Simulation summary

| compound | case | functional | remark | ΔE‡ from the separately adsorbed reactants [eV] |
|---|---|---|---|---|
| the reaction Mo(CH2CHCH2)Cp(CO)2* + O* → Mo(CH2CHCH)Cp(CO)2* + OH* on Mo(110) precovered with 4.6 O per nm² | 1.75 nm² cell | rev-vdW-DF2 | this method missed its lab check on clean surfaces' barriers | 1.56 |
| surface step HI* + O* → OH* + I* over Si-terminated Mo₅Si₃(110) | - | optB88-vdW//rev-vdW-DF2 | the same calculation in rev-vdW-DF2 missed its lab check | 0.26 |
| reaction Ru(dmpd)2* + H* → Ru(dmpd)* + Hdmpd* on Ru(0001) precovered with 5.0 H per nm² | 1.59 nm² cell, Hdmpd: 2,4-dimethyl-1,3-pentadiene, dmpd: 2,4-dimethylpentadienyl | optB88-vdW//rev-vdW-DF2 | the same calculation in rev-vdW-DF2 missed its lab check on clean surfaces' barriers; the search may have missed a lower arrangement of the layer; only an estimate, as no saddle converged | 0.72 |
| SiF* + H* → HF* + Si* on Ir(100) | - | optB88-vdW//rev-vdW-DF2 | the same calculation in rev-vdW-DF2 missed its lab check | 2.30 |
| reaction Co(iPr-amd)* + O* → Co* + CH3CH(CH3)NC(CH3)(O)NCH(CH3)CH3* on Co(0001) | iPr-amd: N,N'-diisopropylacetamidinate | r2SCAN+rVV10//rev-vdW-DF2 | the same calculation in rev-vdW-DF2 missed its lab check; its magnetic state may differ from rev-vdW-DF2's; the path's real top is probably higher; only an estimate, as no saddle converged | 1.94 |
| surface reaction HfNF₂(ads) + H(ads) → HfNF(ads) + HF(ads) on Hf/N-terminated HfN(100) | - | r2SCAN+rVV10//rev-vdW-DF2 | the same calculation in rev-vdW-DF2 missed its lab check; freeing the products takes more than this barrier; the path's real top is probably higher; a lower minimum lies just before the saddle; only an estimate, as no saddle converged; a reactant or product has no intact minimum | 2.84 |
| the reaction H2O* + O* → 2 OH* on Al/Ru-terminated RuAl(110) | - | rev-vdW-DF2 | this method missed its lab check | 0.30 |
| reaction Zr(CH3O)(MeCp)2(CH3)* + H* → Zr(CH3O)(MeCp)(CH3)* + MeCpH* on Si-terminated ZrSi2(021) (axes c < a < b) | MeCpH: 1-methylcyclopentadiene | optB88-vdW//rev-vdW-DF2 | the same calculation in rev-vdW-DF2 missed its lab check; the path may rise further; only an estimate, as no saddle converged | 2.23 |
| surface reaction Si₂H₆(ads) + F(ads) → SiH₃SiH₂(ads) + HF(ads) on Si/Ti-terminated Ti₅Si₃(0001) | - | rev-vdW-DF2 | this method missed its lab check; the program warned about an electronic state; a much lower path may exist | 2.93 |
| surface reaction NH₃* + F* → NH₂* + HF* on an Al/Cu-terminated θ-CuAl₂(101) slab | - | r2SCAN+rVV10//rev-vdW-DF2 | the same calculation in rev-vdW-DF2 missed its lab check; a lower minimum lies just before the saddle | 1.47 |
| reaction Co(Cp)* + H* → Co* + CpH* on Co/Si-terminated CoSi2(110) | - | optB88-vdW//rev-vdW-DF2 | the same calculation in rev-vdW-DF2 missed its lab check; the saddle is only one stage's, and another may be higher; DFT didn't follow the whole path | 0.91 |
| reaction Rh(hfac)(CO)2* + H* → Rh(CO)2* + Hhfac* on Rh(111) precovered with 7.6 H per nm² | 1.57 nm² cell, Hhfac: hexafluoroacetylacetone (enol), hfac: hexafluoroacetylacetonate | rev-vdW-DF2 | this method missed its lab check on clean surfaces' barriers; the barrier may be too low, as DFT didn't follow the whole path; DFT didn't follow the whole path | 1.09 |